Simulation summary

r2SCAN meta-GGA predicts that BaF2 in Fm-3m (cubic fluorite phase, [100] tensile loading, zero lateral and shear stresses) has a transverse strain (along [010], at 15% tensile strain) of -4.2 %.
HSE06 on r²SCAN geometries gives an O atom (bonded to 3 In at 2.06 to 2.15 Å) in a-In–Ga–Zn–O with cation ratio In:Ga:Zn = 10:1:1 (pristine, quenched model 5) (remark: such values missed their lab check; a learned potential made the glass) a quadrupole coupling C_Q of ¹⁷O of 5.67 MHz.
r²SCAN-D4//ωB97X-D3(BJ) predicts that the gas-phase reaction MoO2Cl2 + HBr → MoO2BrCl + HCl (remark: the same calculation in ωB97M-V missed its lab check on activation energies) has an activation enthalpy at 298 K (from separated reactants, singlet path) of 37.1 kJ/mol.
harmonic transition-state theory on RPBE//rev-vdW-DF2 predicts that the elementary step (CH3)3CNH2* → CH3C(CH2)(CH3)NH2* + H* on CH2CHCH2-covered Ru(0001) with 2.9 preadsorbed CH2CHCH2 per nm² (surface cell area 1.02 nm²) (remark: any barrier to entering the layer is left out; may be too fast, as any rise to the separated fragments isn't counted) has a log10 of the reaction probability per collision from the gas (300 °C, if the layer doesn't block it) of -19.2.
r²SCAN+rVV10 gives the band of the wag of CH2 bonded to C and three Mo (one mode per cell) at the reacting site before the step Et* + H* → C2H6 (earlier: C2H6 dissociates at a bond to H) on bare Mo(110) (1.1 nm² cell) (remark: such values missed their lab check in r2SCAN+rVV10) a harmonic wavenumber of 1197 cm-1 and a harmonic wavenumber with D in place of H of 942 cm-1.
r²SCAN+rVV10 + transition-state theory with a kT/h prefactor gives Si dangling bond back-bonded to two Si and one O near the Al2O3/Si(001) interface (0.6 Å into the Si from interface 2, the lower (001) face of Si against Al2O3, total charge 0, reaction: Si-H + H2O → Si-OH + H2) (remark: one path at one site in one model; not checked against measurements) a log10 of the zero-point-corrected forward rate per second (at 125 °C) of -2.1, a log10 of the zero-point-corrected forward rate per second (at 400 °C) of 4.3, a log10 of the zero-point-corrected reverse rate per second (at 125 °C) of -5.6 and a log10 of the zero-point-corrected reverse rate per second (at 400 °C) of 2.2.
ωB97M-V/SMD//B3LYP-D4 with 12 explicit outer waters and a learned potential's vibrations gives the aqueous conversion of [Sb(C2H3O2)2(OH)(H2O)] (seesaw, singlet, ligand bound by 2 carboxyl O) to [Sb(C2H3O2)2(OH)(H2O)2] (square pyramidal, singlet, ligand bound by 2 carboxyl O) (balanced by liquid water; ligand, in any protonation state: acetate) (remark: not checked against measurements; unsure by about 10 kJ/mol) a standard Gibbs energy change at 25 °C of 7.0 kJ/mol.
HSE06 hybrid DFT gives interstitial N (N_i) in zinc-blende ZnS in F-43m (most stable configuration on the diffusion path) (remark: a rival form or path lies close; not checked against measurements) a relaxation volume (charge -1, Fermi level at the valence band top) of 11.9 Å³ and a relaxation volume (charge -1, Fermi level at the conduction band bottom) of 1.8 Å³.
LAK on r²SCAN geometries gives an O atom (bonded to 2 In, 1 Ga and 1 Zn; 2.77 Å from the defect) at an O vacancy with one H 3.7 Å away (charge -1; as H on metal; the missing O was bonded to 1 In, 1 Ga and 2 Zn; the metals nearest to the vacant site are Zn at 1.6 Å, In at 2.0 Å, In at 2.2 Å, Zn at 2.3 Å and Ga at 3.0 Å) in a-In–Ga–Zn–O with cation ratio In:Ga:Zn = 4:2:3 (remark: such values missed their lab check; a learned potential made the glass; it may ionize in a larger cell; metals trap two of the electrons, and in HSE06 such forms are almost never as stable as charge +1) a quadrupole coupling C_Q of ¹⁷O of 1.74 MHz.
PBEsol on HSE06 geometries gives the Zr–La complex (Zr_Al–La_Al) in alpha-Al2O3 (charge +2, spin 1/2, about C1 symmetry, nucleus: Zr with 6 O at 2.00 to 2.10 Å, part of the defect, 5.41 Å from the atom with the most spin) (remark: the isotropic part is numerically unsure by about 3 MHz; the isotropic part lacks core polarization) an isotropic ⁹¹Zr hyperfine coupling a of 0.35 MHz.
optB88-vdW//rev-vdW-DF2 gives the reaction AlH3(N(CH3)3)* → AlH3* + N(CH3)3* on Al/Ir-terminated IrAl(110) precovered with 9.8 F per nm² (surface cell area 1.02 nm²) (remark: the same calculation in rev-vdW-DF2 missed its lab check on clean surfaces' barriers; the layer has a lower arrangement that the search missed; the surface itself rearranges; counts from the reactant's rearranged layer; the search may have missed a lower arrangement of the layer; may include a further rebuilding of the surface; no saddle was found on the path; the clean surface's value is doubtful) an energy of the proposed path's top less that on the clean surface, both relative to the gas of -1.32 eV.
r²SCAN+rVV10 predicts that a shorted capacitor of wurtzite Al0.67Sc0.33N (0001) between Ti-ended TiN(111) electrodes (8 cation planes thick, ordered alloy with zigzag chains of the rarer cation, rock-salt TiN strained to fit the film, single domain, with Si in place of all the outermost cations at its top interface, polarized toward the top interface, planes counted from the interface that the polarization points away from) (remark: not checked against measurements; the electrode is strained by up to 5.6%) has an out-of-plane polar cation-anion offset in cation plane 7 of 0.59 Å and an out-of-plane polar cation-anion offset in cation plane 8 of 0.73 Å.
r²SCAN on HSE06 geometries gives interstitial vanadium in diamond-cubic Ge (at the measured lattice, charge +1, spin 2, about Td symmetry, nucleus: Ge with 4 Ge at 2.45 Å, 6.33 Å from the atom with the most spin, mean of 24 alike) (remark: a mean over unlike nuclei or directions; the isotropic part lacks core polarization) an isotropic ⁷³Ge hyperfine coupling a of -0.62 MHz and an axial ⁷³Ge hyperfine coupling b (A∥ = a + 2b) of -0.04 MHz.
PBEsol ΔSCF on r²SCAN+rVV10 geometries gives a surface Pt atom (bonded to 9 Pt, and to Cl of the adsorbate; level with the adsorbate-free surface's top heavy atom; one of 3 alike) beside the adsorbed product of the step SiCl4 → SiCl3* + Cl* on uncovered (111) face of platinum (0.94 nm⁻² coverage) (remark: its lab check passed, but had no case like this; the program warned about the relaxation's electronic state; the product may have lower forms) a core-level Pt 4f7/2 binding energy (from the Fermi level, calibrated to one measured line) of 70.93 eV and a core-level Pt 4f7/2 binding-energy shift (relative to the substrate's own line) of -0.14 eV.
LAK on r²SCAN geometries predicts that an In atom (neighbours O at 2.04, 2.13, 2.13, 2.16 and 2.24 Å; H at 2.14 Å; nearest metal In at 3.05 Å; 2.14 Å from the defect) at an O vacancy holding one H (charge 0; as H on metal; the missing O was bonded to 3 In and 1 Ga; nearest metals Ga at 1.7 Å, In at 2.2 Å, In at 2.7 Å, In at 2.8 Å and Ga at 3.5 Å) in non-crystalline In-Ga oxide of metal composition In:Ga = 1:1 (remark: a learned potential made the glass; this form is never the stable one in HSE06) has a net s spin on the atom (in its PAW sphere) of 0.003 electrons, a net p spin on the atom (in its PAW sphere) of 0.005 electrons and a net d spin on the atom (in its PAW sphere) of 0.003 electrons.
r²SCAN molecular dynamics predicts that one impact of a neutral 5 eV H atom on initially bare Si(100), with buckled dimers (p(2×2)), after adding 13.5 F per nm² (incident along the normal, aimed at a point 0.1 Å from the highest Si atom, on a line that passes 1.30 Å from F 0.8 Å above the top and 1.50 Å from F 0.6 Å above the top, slab at 0 K) (remark: not checked against measurements; one trajectory, not a mean) has a kinetic energy of the reflected H of 4.46 eV, a share of its energy that the reflected H keeps of 89.2 %, an exit angle of the reflected H (from the normal) of 47 degrees and a scattering angle of the reflected H (from its incident direction) of 133 degrees.